Calculations on Se4SiZn2 (I-42d) with r2SCAN yield an average volume per atom of 23 Å3/atom.
With r2SCAN, we obtain for SrMnTeO6 (P312) a CBM effective mass of 1.05 mₑ.
Calculations on C4H8N10O8 (P-1) (+0.8% biaxial strain in the (010) plane) with HSE06+D3(BJ) yield a theoretical energy gap of 3.7 eV.
With mTASK, we obtain for Cu2F6Mg (P-31m) a theoretical energy gap of 0.0 eV.
Calculations on AgTa3 (Pm-3n) with PBEsol yield a Poisson's ratio from the Hill-averaged bulk and shear moduli of 0.361, a speed of sound (longitudinal, polycrystalline) of 4.259 km/s, an isotropic aggregate V_S of 1.984 km/s and an elastic Debye temperature θ_D of 256.8 K.
Calculations on CoCu2Pt2 (P-3m1) (+2.4% uniaxial strain along [0001], other dimensions held) with OFR2 yield a net spin moment of 0.4 Bohr magnetons per atom.
With MACE-MPA-0+D3(BJ) (machine-learned potential), we obtain for As5Bi3Te6 (Pm) (-2% biaxial strain in the (001) plane) an energy relative to the unstrained structure of 3.821 meV per atom and a mean biaxial stress (tension positive) of -1.065 GPa.
With WC, we obtain for CoMoNi2Si5 (Imm2) (+2% biaxial strain in the (100) plane) an electronic DOS in a window of about ±0.2 eV centered on the Fermi energy of 0.575 states/eV per atom.
With rMS-RPBEl, we obtain for AgPd3Sc2 (P4mm) an average volume per atom of 17 Å3/atom.
With GFN1-xTB (tight binding), we obtain for W4S3Se5 (Pm) (-1.6% biaxial strain in the (001) plane) (remark: doubtful: it relaxed to a cell whose proportions differ from the given one's by over 8%) a CBM effective mass of 0.54 mₑ.
Calculations on CoPd2 (Cmcm) with r2SCAN yield a speed of sound (longitudinal, polycrystalline) of 4.915 km/s, an isotropic aggregate V_S of 2.449 km/s and an elastic Debye temperature θ_D of 339.8 K.
With PBEsol, we obtain for BaP10Si7 (P1) (-0.8% biaxial strain in the (001) plane) a hole effective mass m_h* harmonically averaged over directions of 0.791 mₑ, an energy relative to the unstrained structure of 1.183 meV per atom and a mean biaxial stress (tension positive) of -1.128 GPa.
With HISS, we obtain for Fe6PtPdNi2 (P4mm) a theoretical energy gap of 0.0 eV.
With HSE12s, we obtain for HfInPd2 (P4/mmm) an electronic DOS in a window of about ±0.2 eV centered on the Fermi energy of 0.381 states/eV per atom and a Fermi-surface average of v_F of 4.990 10⁵ m/s.
With TPSSh, we obtain for Cd5S2Te4Zn (Cm) a theoretical minimum direct energy gap of 1.280 eV.
With PBEsol+DMFT, we obtain for OTi2Zr2 (P4/mmm) a highest long-lived on-site d-electron moment in the paramagnetic (PM) phase of 0.297 μB, a largest equal-time local magnetic moment of any d shell of 1.674 μB and a mass enhancement m*/m of 1.210.
Calculations on Bi6O8S (R-3) with PBEsol yield a ΔE_f of -1.2 eV/atom.
Calculations on SiW (P213) (+1.5% uniaxial strain along [111]) with HSE06 yield a theoretical energy gap of 0.0 eV.
Calculations on As3Mo2 (C2/m) (+1% uniaxial strain along [001]) with HSE06 yield a theoretical energy gap of 0.0 eV.
Calculations on KNdO2 (R-3m) with PBEsol yield an average volume per atom of 17 Å3/atom.
With SevenNet-l3i5 (machine-learned potential), we obtain for Al2B2NiV2 (Cmmm) (remark: without LO-TO splitting) a highest Γ-point phonon frequency of 848 cm^-1.
With PBEsol, we obtain for Ge5S5SeSn (P3m1) (-1.5% biaxial strain in the (10-10) plane) (remark: doubtful: the cells may differ in a second way, such as a distortion that only some of them made, so their differences needn't come from the stated change) a crystallographic density D_x of 4.904 g/cm3, an avg. NN distance r_NN of 2.572 Å, a shortest Sn–X distance (X in the first shell) of 2.728 Å, a maximum first-shell bond length around tin of 2.889 Å and a lattice strain Δd/d_0 of the (10-10) planes of 2.821 %.
With HSE06, we obtain for BaH5RhSr (Imm2) (+1.2% uniaxial strain along [100]) (remark: doubtful: the k-points may have missed a band edge, or a crossing of bands) a theoretical energy gap of 1.0 eV.
Calculations on Ni3OsPt4 (I4/mmm) with r2SCAN yield a crystallographic density D_x of 17.62 g/cm3, an avg. NN distance r_NN of 2.639 Å, a unit-cell edge length a of 3.811 Å, a length of lattice vector c of 14.88 Å and an Os-site bond length averaged over the 12 nearest neighbours of 2.685 Å.